formula	space group	case	theory	surface energy per unit area [J/m2]
Ca2Pt6B	Fm-3m	(100) surface, ending in half a plane of Ca2Pt2 over Pt4B	DFT-r2SCAN	1.9
tetragonal HfZrO4	I41md	(100) slab, outermost layer O, subsurface HfZrO2	DFT-r2SCAN	1.2